Computed values

r²SCAN run on L10 MnGa (#123), (100) face finished: work function φ = 3.99 eV
r²SCAN+rVV10 run on BaCdSe2 (Pnma), (112) surface finished: E_surf = 0.66 J m-2
r²SCAN+rVV10 run on hexagonal La2Si3O9 (#176) finished: atomic volume = 14.2 Å3/atom
r²SCAN run on rhombohedral Ag3Al (#146) finished: square root of the Fermi-surface average of v_F² = 7.11 10⁵ m/s, ħω_p,a = 3.53 eV, plasma frequency along the b axis = 3.53 eV, Drude plasma frequency for E ∥ c = 3.52 eV
PBEsol run on hexagonal La2NiP2 (#194) finished: volumetric mass density = 6.12 g cm⁻³, energy relative to competing phases = 25 meV/atom, electronic density of states at the Fermi level N(E_F) = 0.35 per eV per atom
r²SCAN run on tetragonal LaAg8Al4 (#139) finished: volumetric mass density = 7.83 g cm⁻³, energy relative to competing phases = -3 meV/atom, cohesive energy per atom = 3.39 eV per atom, electronic density of states at the Fermi level N(E_F) = 0.36 per eV per atom
r²SCAN run on orthorhombic Ti2Zn2Al (#65) (remark: the magnetic order is undecided) finished: net magnetization = 0.34 μB/atom
AMSET without the carriers' screening of phonons (r²SCAN's bands fitted to HSE06's, with spin-orbit coupling) run on tetragonal Ca3BN3 (#123) finished: relative contribution of polar optical phonons to hole scattering in the pure crystal at 900 K = 97 %, thermoelectric power factor (PF) anisotropy ratio, best/worst axis, with hole doping optimized for the best axis (AMSET, T = 900 K) = 1000, doping-optimised p-type AMSET power factor along the most favourable axis at 900 K = 8.3 μW/(cm K²), p-type conductivity at p = 10¹⁹ cm⁻³ and 900 K (AMSET) = 5 S/cm, μ_p from AMSET at 900 K and 10¹⁹ holes/cm³ = 3 cm² V⁻¹ s⁻¹
r²SCAN run on hexagonal ordered Hf0.5Zr0.5 (#187) finished: atomic volume = 22.9 Å3/atom
r²SCAN+rVV10 run on tetragonal Y5GaTe4 (#87), (110) face finished: E_surf = 0.75 J m-2
r²SCAN run on C40 CrSi2 (P6222), (10-11) surface, no spin (remark: may be polar) finished: E_surf = 2.34 J m-2
Boltzmann equation in r²SCAN run on pyrochlore Dy2Pt2O7 finished: Wigner coherence term as a fraction of the total lattice thermal conductivity at room temperature (r2SCAN, Boltzmann transport) = 2.13 %, κ_L anisotropy (max/min) at room temperature from the r²SCAN phonon BTE = 1.00, minimum over directions of the r2SCAN lattice thermal conductivity (LTC) at room temperature = 17.06 W/(m K), average phonon linewidth-to-frequency ratio at room temperature from the Boltzmann transport equation with r2SCAN = 1.38 %, average κ_L at room temperature (BTE, r2SCAN) = 17.06 W/(m K)
AMSET without the carriers' screening of phonons (r²SCAN's bands fitted to HSE06's, with spin-orbit coupling) run on NbBr2Cl2 (Immm) finished: μ_p at 900 K from AMSET = 0.0 cm² V⁻¹ s⁻¹, maximum p-type power factor at 900 K from AMSET = 0.1 μW/(cm K²), Seebeck coefficient calculated with AMSET at 900 K and a hole concentration of 10¹⁹ cm⁻³ = 582 uV/K, p-type zT_max at 900 K for an assumed κ_lat = 0.01, hole drift mobility along the second-best axis at T = 900 K from AMSET = 0.0 cm² V⁻¹ s⁻¹, Fröhlich scattering rate for holes in the pristine material at 900 K = 1385.7 per ps
HSEsol, of the electrons alone, at long wavelengths run on tetragonal ZnBeTe2 (#115) finished: refractive index anisotropy (Δn) = 0.015, real part of the refractive index = 2.680
r²SCAN run on Pb2Lu2O7 (Fd-3m) finished: volumetric mass density = 9.89 g cm⁻³, energy relative to competing phases = 53 meV/atom, cohesive energy per atom = 5.36 eV per atom
r²SCAN+rVV10, without spin-orbit coupling, averaged at 300 K, over all directions run on orthorhombic AgZnInSe3 (#20) finished: direction-averaged hole mass = 0.68 mₑ